{"compound": "Ti2VGe2", "space_group": "P4/mbm", "system": "neutral Ge-on-V antisite, 30-atom cell", "method": "DFT-r2SCAN", "density of states within about 0.4 eV of the Fermi level [states/eV per atom]": 0.552}
{"compound": "monoclinic Al4Ga4NP7", "space_group": "Cm", "system": "neutral P vacancy (V_P) (site 3 of 7), 32 atoms/cell", "method": "DFT-HSE06", "theoretical gap between filled and empty levels [eV]": 0.000}
{"compound": "rhombohedral Al3RhS6", "space_group": "R-3", "system": "(11-20) surface, 9.0 Å slab", "method": "DFT-r2SCAN", "electron affinity [eV]": 5.83}
{"compound": "tetragonal Ga2ZnCu9", "space_group": "P4/mmm", "system": "neutral Cu vacancy (V_Cu) (site 4 of 4), 48-atom supercell, referenced to the pure elements", "method": "DFT-PBEsol", "defect formation energy [eV]": 0.93}
{"compound": "orthorhombic Si4C", "space_group": "Imm2", "system": "neutral Cu interstitial (Cu_i), 30-atom host supercell, C-rich regime", "method": "OFR2", "remark": "doubtful: it includes the strain energy of another functional's geometry", "defect formation energy [eV]": 1.72}
{"compound": "orthorhombic Cd3S2Te", "space_group": "Imm2", "system": "(100) surface, 4.3 Å slab", "method": "EV93", "electron affinity [eV]": 3.12}
{"compound": "tetragonal AlNaSi", "space_group": "P4/nmm", "system": "(100) surface, 10.3 Å slab", "method": "r2SCAN+D3(BJ)", "remark": "doubtful: it includes the strain energy of another functional's geometry", "surface energy [J/m²]": 0.87}
{"compound": "tetragonal Zr2O", "space_group": "P4_2/mnm", "system": "(001) surface, 8.1 Å slab", "method": "DFT-HSE06", "theoretical band gap [eV]": 0.00}
{"compound": "Tl2GeF6", "space_group": "P-3m1", "method": "PET-OMat-S (machine-learned potential)", "volume [Å³ per atom]": 17.3}
{"compound": "tetragonal ordered BeSe0.5Te0.5", "space_group": "I-42d", "method": "DFT-r2SCAN", "volume [Å³ per atom]": 19.9}
{"compound": "triclinic W2La2O9", "system": "S substituting for O (S_O) (site 7 of 9), 1 out of 18", "method": "DFT-HSE06", "lattice constant a [Å]": 7.083, "lattice constant b [Å]": 7.608, "lattice constant c [Å]": 7.269, "mean distance from the doped site to its nearest neighbour [Å]": 2.339, "change in volume per atom [%]": 7.256}
{"compound": "tetragonal NaBGeO4", "space_group": "I-4", "system": "(100) surface, 4.8 Å slab", "method": "DFT-HSE06", "surface energy [J/m²]": 0.47}